a mean-field microkinetic model on rev-vdW-DF2 (worse than guessing on published processes) run on thermal (plasma-free) ALD of Ru on Ru(0001), Ru(tmm)(CO)3 + HCHO chemistry, doses: 10 Pa for 2 s then 100 Pa for 10 s, with 5 s purges, tmm: trimethylenemethane (remark: this model missed its lab check; the model has no sink for the precursor's carbon, so any that stays limits growth; by-products leave only because the model's crowding weakens their binding; unlimited, CVD-like growth from an endless supply of gas, with solid C favoured; the precursor alone deposits more if its residues can form a compound) finished: net Ru growth per cycle (400 °C) = 0.74 atoms/nm²
a mean-field microkinetic model on rev-vdW-DF2 (worse than guessing on published processes) run on thermal ALD of RuSi using RuCl4 followed by SiH4 and then H2 on Ru/Si-terminated CsCl-type RuSi(110), doses: 10 Pa for 2 s then 100 Pa for 10 s then 100 Pa for 10 s, with 5 s purges (remark: this model missed its lab check; growth from the precursor alone may be false; some by-products' volatility is assumed; self-limited growth, off the film's composition; the amount may depend on the film's assumed reach) finished: net Ru growth per cycle (300 °C) = 11 atoms/nm², net Si growth per cycle (300 °C) = 16 atoms/nm²